{"compound": "Re", "space_group": "P63/mmc", "system": "in tension along [2-1-10], other stresses relaxed", "method": "r²SCAN", "remark": "in r2SCAN the structure is unstable, or nearly so, even before it's strained; the structure may change to another form before the highest stress", "interatomic distance for the most elongated Re–Re neighbor pair under 15.6% tensile strain [angstrom]": 3.187, "interatomic distance for the most elongated Re–Re neighbor pair under 16.2% tensile strain [angstrom]": 3.204, "interatomic distance for the most elongated Re–Re neighbor pair under 17.5% tensile strain [angstrom]": 3.239}